Simulation summary

[r2SCAN meta-GGA] InCu2Mg8 in #12: volume-normalized absorption cross section of a small nanosphere in water (400–700 nm) = 8.7 μm²/μm³, volume-normalized absorption cross section of a small nanosphere in water (700–1350 nm) = 1.8 μm²/μm³
[r2SCAN meta-GGA] La8RhIr3Au3 in R-3m: worst-axis ρ0λ = 43.5 ×10⁻¹⁶ Ω m²
[r2SCAN meta-GGA] AuPtSr2N in #123: shear modulus μ = 35.7 GPa, Young's modulus (Y) = 92.3 GPa, Poisson coefficient = 0.29, theoretical density = 8.67 g/cm3, bulk modulus under hydrostatic loading = 67.5 GPa, universal elastic anisotropy index = 1.5
[r2SCAN meta-GGA] Ag2Cu3Sr in #191: volume per atom = 18.1 A^3/atom
[r2SCAN meta-GGA] Re3Nd2B6 in #15: imaginary dielectric function ε2 (interband only) at 0.5 eV = 38, imaginary dielectric function ε2 (interband only) at 0.75 eV = 30, imaginary dielectric function ε2 (interband only) at 1 eV = 23, imaginary dielectric function ε2 (interband only) at 1.25 eV = 20, imaginary dielectric function ε2 (interband only) at 1.5 eV = 21, imaginary dielectric function ε2 (interband only) at 2 eV = 21
[r2SCAN meta-GGA] Ir6WTi in #187, recoil-free γ-ray resonance absorption by iridium-193: average Mössbauer isomer shift (IS) referenced to iridium metal = 0.57 mm/s
[r2SCAN meta-GGA] AuCu3-type ScIn3 in Pm-3m: imaginary dielectric function ε2 (interband only) at 3 eV = 13, imaginary dielectric function ε2 (interband only) at 5 eV = 7.3
[r2SCAN meta-GGA] Al3MnLa2 in #166: La 5d orbital occupancy per atom = 2.4, lanthanum 5d band centre (filled states only, Fermi level at zero) = -1.99 eV, La 4f orbital occupancy per atom = 0.2, lanthanum 4f band centre (filled states only, Fermi level at zero) = -1.29 eV, Mn 3d orbital occupancy per atom = 5.4, manganese 3d band centre (filled states only, Fermi level at zero) = -3.18 eV